First-principles data

crystal & case & theory & remark & lowest segregation energy E$_{seg}$,min with respect to the most stable solute site in bulk Cu (negative if bound) [eV] \\
\hline
Ru at the Σ = 19 (331)[1-10] symmetric tilt boundary in face-centered cubic Cu & 0.9 solute atoms per nm² & DFT (PBEsol) & the same calculation in r2SCAN missed its lab check & -0.12 \\